{"compound": "KNa2ZnH5", "space_group": "Immm", "system": "-1.5% biaxial strain in the (001) plane", "method": "DFT-HSE06", "theoretical band gap [eV]": 1.91}
{"compound": "Na3MnH6", "space_group": "R-3", "method": "B3PW91", "theoretical band gap [eV]": 2.92}